- GaAs, Ti_Ga, charge 0, spin 1/2, about D2d symmetry, nucleus: As with 4 Ga at 2.45 to 2.46 Å, 6.18 Å from the atom with the most spin, mean of 4 alike: r²SCAN on HSE06 geometries (remark: the isotropic part lacks core polarization; in a test radical the isotropic part was over 25% off the all-electron value) isotropic ⁷⁵As hyperfine coupling a -3.07 MHz, axial ⁷⁵As hyperfine coupling b (A∥ = a + 2b) -1.06 MHz